Simulation summary

GGA-PBEsol predicts that rhenium diffusion in bulk body-centered cubic molybdenum (remark: the same calculation in r2SCAN missed its lab check) has a migration energy of the Re–vacancy pair on Mo sites of 1.49 eV.